Simulation summary

| Formula | System | Functional | Remark | IR intensity per cell with the field normal to the surface [km/mol] |
|---|---|---|---|---|
| hydrogen-terminated silicon (111) with one hydrogen atom on every surface atom | band of the Si-H stretch of SiH bonded to three Si (4 modes per cell) at the reacting site before the step Si-H* + MoO2Cl2 → Si-MoO2Cl* + HCl, simulation cell of 1.2 nm² | GGA-PBEsol | not checked against measurements | 46 |
| OH-terminated α-cristobalite SiO₂(101) with 4.9 single Si-OH groups per nm² | band of the bend of CH bonded to two C and Hf (mixed with the C-C stretch of CH bonded to two C and Hf; the highest in wavenumber of 5 such; 2 modes per cell) at the reacting site before the step O-Hf(C5H5)(NMe2)2* → O-HfH(C5H5)(NMe2)* + MeN=CH2 (earlier: HfCp(NMe2)3 binds at O-H and loses NMe2 as HNMe2), simulation cell of 1.6 nm² | GGA-PBEsol | not checked against measurements | 2.4 |